First-principles data

| crystal | space group | case | method | remark | result |
|---|---|---|---|---|---|
| monoclinic HfPtSi (010) | P2$_{1}$/m | 7.8 Å thick film | HSE | doubtful: it includes the strain energy of another functional's geometry | surface energy γ 2.46 J/m^2 |
| tetragonal SrScIn | P4/nmm | - | LDA | - | density of states N(E) averaged over approximately E$_{F}$ ± 0.2 eV 0.630 states/eV per atom |
| romarchite (SnO) | - | Sn-site Mn, 1 of 16 replaced | HSE | doubtful: it includes the strain energy of another functional's geometry | ΔE$_{sub}$ -0.78 eV |
| Ti2MoSb | P4/mmm | (110) surface, 7.2 Å film | optB88-vdW | doubtful: it includes the strain energy of another functional's geometry | surface energy γ 1.26 J/m^2 |
| cubic MgLa$_{7}$ | Fm-3m | - | HSE | - | density of states N(E) averaged over approximately E$_{F}$ ± 0.4 eV 1.024 states/eV per atom |
| monoclinic La$_{2}$YScO$_{6}$ | P2$_{1}$/c | - | r²SCAN | doubtful: it includes the strain energy of another functional's geometry | ΔE$_{mix}$ vs. Pnma LaScO$_{3}$ and Pnma LaYO$_{3}$ 12.17 meV per atom |
| WSTe | F-43m | (001) surface, 15.2 Å film | HSE12s | - | calculated bandgap 0.00 eV |
| orthorhombic Al$_{2}$Ga$_{3}$P$_{5}$ | Imm2 | - | HSE | doubtful | conduction-band effective mass 0.34 m₀ |
| Li2TlAsS4 | I-42m | - | r²SCAN+SOC | doubtful: it includes the strain energy of another functional's geometry | E$_{form}$ -0.76 eV atom⁻¹ |
| tetragonal Ca$_{4}$BiTe$_{2}$I (100) | I4/mmm | 15.8 Å thick film | r²SCAN | - | E$_{vac}$ − E$_{CBM}$ 2.67 eV |
| triclinic La$_{8}$CuSn$_{2}$ | P-1 | - | PET-OMAD-S (machine-learned potential) | - | lowest zone-center optical phonon frequency (negative if imaginary) 42.69 cm⁻¹ |
| orthorhombic Pt$_{5}$NiCu$_{6}$ | Immm | neutral Cu vacancy (next to 4 Cu, 1 Ni and 7 Pt), 36 atoms per supercell, pure elements as reference | WC | doubtful: it includes the strain energy of another functional's geometry | E$_{form}$ 1.93 eV |
| laitakarite (Bi$_{4}$Se$_{3}$) | - | Bi-site Na (6-fold site), 1 of 16 replaced | r²SCAN+D3(BJ)-ATM+SOC | - | ΔE$_{sub}$ -1.70 eV |
| 6R-TaS2 | R3m | Mo substituting for Ta (site 1 of 2), 1 in 8 | r²SCAN | doubtful: the cells may differ in a second way, such as a distortion that only some of them made, so their differences needn't come from the stated change | density of states N(E) averaged over approximately E$_{F}$ ± 0.4 eV 0.529 states/eV per atom |
| rhombohedral Co$_{2}$Pd$_{3}$Ni$_{2}$ | R3m | - | GGA-PBEsol | - | volume 12.4 A^3/atom |
| triclinic Sn$_{2}$Ge$_{2}$SeTe$_{3}$ | P-1 | - | N12 | - | volume 27.7 A^3/atom |
| orthorhombic BeCd$_{3}$O$_{4}$ | Pmn2$_{1}$ | Cd-site In (site 2 of 2), 1 of 12 replaced | r²SCAN | - | ΔE$_{sub}$ -0.82 eV |
| tetragonal Ni$_{2}$TlSe$_{2}$ (101) | I4/mmm | 7.3 Å thick film | GGA-PBEsol | - | mean nearest-neighbour distance 2.358 Å; height difference between the highest and lowest nuclei in the film 6.465 Å; shortest interatomic distance d$_{min}$ 2.222 Å |
| Cu$_{2}$SnBr$_{6}$ | - | neutral Sn-on-Cu antisite in a sheet, supercell of 36 atoms | HSE | - | calculated max. energy gap near E$_{F}$ 2.223 eV; net spin magnetization integrated over the cell 0.991 Bohr magnetons; maximum spin magnetic moment on a single atom 0.105 Bohr magnetons |
| In2HfSiO7 | Cm | - | r²SCAN | - | m$_{h}$* (harmonic average over directions) 2.579 m₀; Voigt–Reuss–Hill shear modulus 47.00 GPa; Hill Young's modulus E$_{H}$ 126.0 GPa; Poisson's ratio (Voigt–Reuss–Hill average) 0.341; polycrystalline P-wave velocity 5.636 km s⁻¹; v$_{t}$ (polycrystal) 2.772 km s⁻¹ |
| orthorhombic MgScNi (001) | Cmcm | 9.4 Å thick film | LDA | - | density of states N(E) averaged over approximately E$_{F}$ ± 0.2 eV 0.860 states/eV per atom |
| AlIn3Ga6P10 | P1 | - | MACE-MPA-0+D3(BJ) (machine-learned potential) | - | bulk elastic modulus 82 GPa |
| Ca2Au2Al | - | (100) film, about 15 Å thick (on the ordered crystal's own axes), with Cu for the outermost Au | r²SCAN | - | vacuum work function 2.60 eV |
| RbLiTeCl6 | P312 | neutral Cl interstitial, 27-atom cell | HSE | - | calculated HOMO-LUMO gap 2.038 eV; net spin magnetization integrated over the cell 1 Bohr magnetons; maximum spin magnetic moment on a single atom 0.646 Bohr magnetons |
| tetragonal MoPt$_{9}$In$_{2}$ | P4/mmm | neutral Pt vacancy (site 2 of 4), supercell of 24 atoms | r²SCAN | - | density of states N(E) averaged over approximately E$_{F}$ ± 0.4 eV 0.584 states/eV per atom |
| orthorhombic FeSn$_{2}$ | Fmmm | Sn-site Mn (site 2 of 2), 1 of 24 replaced | MACE-MPA-0 (machine-learned potential) | - | ΔE$_{sub}$ 0.49 eV |
| monoclinic CdZn$_{3}$S$_{3}$Se (010) | Cm | 9.8 Å thick film | r²SCAN+SOC | doubtful: it includes the strain energy of another functional's geometry | surface energy γ 0.42 J/m^2 |
| tetragonal SrTaNO$_{2}$ | I4cm | - | TPSS | - | E$_{form}$ -2.41 eV atom⁻¹ |
| trigonal HgBi$_{2}$ (11-20) | P-3m1 | 9.0 Å thick film | r²SCAN+D4 | - | surface energy γ 0.38 J/m^2 |
| MgZr2Au3 | - | (101) film, about 12 Å thick ({301} on the underlying tetragonal axes) | GGA-PBEsol | - | vacuum work function 4.03 eV |
| rhombohedral Ti$_{2}$W$_{2}$C$_{3}$ | R3m | - | MS1 | - | density of states N(E) averaged over approximately E$_{F}$ ± 0.4 eV 0.415 states/eV per atom |
| MnRhP | Pnma | - | rMS-RPBEl | - | density of states N(E) averaged over approximately E$_{F}$ ± 0.4 eV 0.299 states/eV per atom; spin polarization near the Fermi level -32.20 %; maximum spin magnetic moment on a single atom 3.299 Bohr magnetons |